Computed values

* SiO2 on Si0.75Ge0.25(001) strained to Si, Si dangling bond (backed by two Si and one Ge, a centre of the Pb family) with added O near the interface, 0.9 Å into the Si0.75Ge0.25 from interface 1: TASK (remark: one site in one model; a lower structure may be missing; the passivant also bonds to other atoms; includes a wider rearrangement of the stack; its rebonding leaves an atom further out short of a bond; the same calculation in HSE06 missed its lab check) ε(0/-1) − E_VBM, Si₀.₇₅Ge₀.₂₅ 0.75 eV
* B on Si's site with added H near the interface of pseudomorphic Si0.75Ge0.25 on Si(001), at a depth of 7.6 Å in the Si₀.₇₅Ge₀.₂₅ from interface 1: TASK (remark: one site in one model; one charge is only metastable; the passivant doesn't stay bonded at the defect; the same calculation in HSE06 missed its lab check) ε(0/-1) − E_VBM, Si₀.₇₅Ge₀.₂₅ 1.70 eV, ε(0/-2) − E_VBM, Si₀.₇₅Ge₀.₂₅ 1.00 eV
* O interstitial near the interface between HfO₂/SiO₂ and Si₀.₇₅Ge₀.₂₅(001) strained to Si, in amorphous SiO₂, 0.9 Å from interface 1, where the upper (001) face of Si₀.₇₅Ge₀.₂₅ meets SiO₂, in charge state 0 bonded to 2 Si, in charge state -2 to 2 Si: TASK (remark: one site in one model; one charge is only metastable; its rebonding leaves an atom further out short of a bond; the defect moves or rebonds away from this site; not converged with the cell's size; its depth differs with its charge; the same calculation in HSE06 missed its lab check) ε(0/-2) − E_VBM, Si₀.₇₅Ge₀.₂₅ -0.68 eV, ε(-1/-2) − E_VBM, Si₀.₇₅Ge₀.₂₅ -1.86 eV